DFT results

Cs2NO8I (space group I-4m2)
functional: DFT-LDA
remark: doubtful: the average over energy may be far from the value at the Fermi level itself, and can even change the other way
density of states within about 0.4 eV of the Fermi level: 0.631 states/eV per atom

TaMoS2Se2 (space group P-6m2), P substituting for S, 1 in 8
functional: rev-vdW-DF2
density of states within about 0.4 eV of the Fermi level: 0.447 states/eV per atom

Ta2NbGe6 (space group C222), (001) surface, 20.4 Å film
functional: r2SCAN meta-GGA
remark: doubtful: it includes the strain energy of another functional's geometry
surface energy: 1.9 J/m2

orthorhombic Pt<sub>2</sub>GeSi (100) (space group Pmma), 4.9-Å-thick slab
functional: r2SCAN+rVV10
density of states within about 0.2 eV of the Fermi level: 0.149 states/eV per atom

monoclinic SnPt<sub>2</sub>S<sub>2</sub>Se<sub>4</sub> (space group C2), two-dimensional crystal, 1 layer thick
functional: PET-MAD-S 1.6+D3(BJ) (machine-learned potential)
cleavage energy: 0.4 J/m2

triclinic Ga<sub>2</sub>AlAs<sub>3</sub> (space group P1), neutral missing gallium atom (site 2 of 4), relative to the pure elements, supercell of 24 atoms
functional: PBE+D3
remark: doubtful: it includes the strain energy of another functional's geometry
defect formation energy: 3.1 eV

monoclinic PdNiSi<sub>2</sub> (space group P2<sub>1</sub>/m)
functional: DFT (PBEsol)
volume: 13 Å³/atom

cubic Cs<sub>2</sub>CuF<sub>6</sub> (space group Fm-3m)
functional: DFT (PBEsol)
remark: doubtful
density of states within about 0.4 eV of the Fermi level: 0.342 states/eV per atom
spin polarisation near the Fermi level: 81.14 %

orthorhombic Pd<sub>2</sub>GeSi (100) (space group Pmn2<sub>1</sub>), 6.9-Å-thick slab
functional: DFT (PBEsol)
mean distance to the nearest neighbour: 2.409 Å
distance between the film's outermost nuclei: 5.204 Å
shortest distance between two atoms: 2.348 Å

monoclinic NiCu<sub>6</sub> (100) (space group C2/m), 8.3-Å-thick slab
functional: r2SCAN meta-GGA
mean distance to the nearest neighbour: 2.457 Å
distance between the film's outermost nuclei: 7.450 Å
shortest distance between two atoms: 2.421 Å

trigonal Cd<sub>4</sub>Hg<sub>2</sub>SSe<sub>5</sub> (space group P3m1)
functional: DFT (PBE)
lattice constant a: 4.361 Å
lattice constant c: 21.40 Å

rhombohedral ZrTiCS (space group R3m)
functional: DFT (PBE)
lattice constant a: 3.346 Å
lattice constant c: 17.60 Å
density: 5.345 g/cm³
mean distance to the nearest neighbour: 2.317 Å
shortest distance between two atoms: 2.196 Å

hexagonal LaScO<sub>3</sub> (10-10) (space group P6<sub>3</sub>/mmc), 6.5-Å-thick slab
functional: DFT (PBEsol)
electron affinity: 2.1 eV

Ti3Pt2Pd3Si8 (space group Pm), neutral Pt vacancy (11-fold site), 32-atom cell, from the pure elements
functional: optB86b-vdW
remark: doubtful: it includes the strain energy of another functional's geometry
defect formation energy: 2.1 eV

tetragonal CsHF<sub>2</sub> (space group I4/mcm)
functional: DFT-LDA
volume: 16 Å³/atom

tetragonal NaLiI<sub>6</sub>O<sub>16</sub> (space group P-4)
functional: r2SCAN meta-GGA
energy of formation: -0.6 eV/atom

tetragonal Al<sub>4</sub>P<sub>3</sub>As (space group P-4m2), neutral missing arsenic atom, 32-atom supercell at +1.5% equibiaxial strain parallel to (001), pure elements as reservoirs
functional: DFT (PBEsol)
remark: doubtful: it includes the strain energy of another functional's geometry
defect formation energy: 4.1 eV

monoclinic YSc<sub>2</sub>N<sub>3</sub> (space group P2/m), germanium at the nitrogen position (site 1 of 4), doped with 16.7% germanium
functional: DFT (PBEsol)
lattice constant a: 5.713 Å
lattice constant b: 3.268 Å
lattice constant c: 8.843 Å
mean distance from the doped site to its 6 nearest neighbours: 2.733 Å
change in volume per atom: 12.07 %

Pt7Au (space group Fm-3m)
functional: DFT-LDA
density of states within about 0.4 eV of the Fermi level: 1.297 states/eV per atom

Li2PdH4 (space group I4/mmm), (101) surface, 11.0 Å film
functional: HSE06 hybrid DFT
ionization energy: 6.3 eV

monoclinic ScSbTe<sub>3</sub> (space group P2/m), two-dimensional crystal, 1 layer thick
functional: DFT-LDA
calculated smallest direct gap: 0.795 eV

rhombohedral MgCdSe<sub>2</sub> (11-20) (space group R-3m), 7.9-Å-thick slab
functional: DFT (PBEsol)
surface energy: 0.6 J/m2

monoclinic FeCoNi<sub>2</sub>B<sub>4</sub> (space group Pm), neutral iron-on-nickel antisite defect (site 2 of 2), 32-atom simulation cell
functional: DFT-LDA
remark: doubtful: the average over energy may be far from the value at the Fermi level itself, and can even change the other way
density of states within about 0.4 eV of the Fermi level: 0.390 states/eV per atom

trigonal Bi<sub>3</sub>Te<sub>2</sub>Se (space group P3m1)
functional: r2SCAN+rVV10
calculated gap between filled and empty levels: 0.128 eV